Calculated properties

the product complex of the gas-phase ligand exchange BHCl2 + BH3 → BH2Cl + BH2Cl (spin singlet) was studied in ωB97X-D3(BJ), where its B-Cl bond length (bond that breaks during the reaction) equals 3.08 Å, its bond order (Mayer) of the B–Cl bond broken on going from reactants to products equals 0.00, its B-H bond length (bond that breaks during the reaction) equals 2.56 Å, its bond order (Mayer) of the B–H bond broken on going from reactants to products equals 0.00, its B–H separation for the bond created by the reaction equals 1.19 Å and its Mayer bond order for the boron–hydrogen bond established in the course of the reaction equals 1.00.